Calculations on Ga3Pr4Ge [Pmm2] with r2SCAN (remark: 4f moments left out; the magnetic order is undecided) yield a magnetic moment of 0.12 Bohr magnetons per atom.

With HSE06, we obtain for Li3K3P2 [P3m1] a theoretical bandgap of 0.39 eV.

With r²SCAN+rVV10, we obtain for the PaCl5(111) surface [C2/c] (remark: perhaps lowered by a distortion) an E_surf of 0.14 J/m^2.

With HSE06+D3, we obtain for ZnCd2Te2Se [Cmc2_1] a V/N of 29.3 A^3/atom.